Calculations on an antimony-for-aluminum substitution in rhombohedral AlF3 (using elemental reference phases for the atomic chemical potentials) with HSE06 (remark: not checked against measurements) yield a formation energy with Fermi level at valence band top (charge -3) of 36.46 eV. With HSE06 on r2SCAN+rVV10 geometries, we obtain for a freestanding anatase (I41/amd) TiO2 (112) slab with 6 cation layers (relaxed in-plane lattice parameters, as-cut surface areas, clean surfaces) (remark: not checked against measurements; the k-mesh can miss a band edge) an ionisation energy (mean of both faces) of 8.95 eV, an electron affinity (mean of both faces) of 5.12 eV and a calculated band gap (counting any surface states) of 3.8 eV.